Computed values

LaAsO4 (lanthanum orthoarsenate) [No. 88], Sn-for-As substitution (Sn(As)), 1/4 substitution
functional: PET-OMat-S (machine-learned potential)
substitutional energy: 1.68 eV

HfRh4Zn2Al [No. 123], Cd-for-Al substitution (Cd(Al)), 1/4 substitution
functional: r²SCAN+D3(BJ)
substitutional energy: 2.28 eV